monoclinic ordered MgIn2GeAs0.5P3.5 in Cm, bands: hse06, direction: fastest, kelvin: 300, field: 100, length: 50 by ensemble Monte Carlo (on r2SCAN's valleys corrected by HSE06) → mean velocity of electrons over their first 50 nm at 100 kV/cm 2.28 10⁷ cm/s, electron mobility along the field by Monte Carlo 2300 cm²/(V s)
rhombohedral ordered Mg0.5Zn0.5S in R3m, bands: hse06, direction: fastest, kelvin: 300, field: 100, length: 50 by ensemble Monte Carlo (on r2SCAN's valleys corrected by HSE06) → mean velocity of electrons over their first 50 nm at 100 kV/cm 1.74 10⁷ cm/s, electron mobility along the field by Monte Carlo 380 cm²/(V s)